* amorphous InGaZnO4, reaction In-O + HF → In-F + H-O of one molecule with one In-O bond, at one 2.15 Å bond picked as typical, with the attacked In bonded to 5 O, and the leaving O to 1 Ga, 1 Zn and 2 In at angles of 105°, 106° and 120° to the bond, in the product: r2SCAN+rVV10 (remark: a learned potential made the glass; other bonds change too; the molecule falls apart with no barrier; the attacked bond doesn't fully break) Bader charge on the attacked In atom 1.94 e, Bader charge of the leaving oxygen -1.29 e, net Bader charge on the reacting molecule's F -0.81 e, Bader charge on the transferred H atom 0.64 e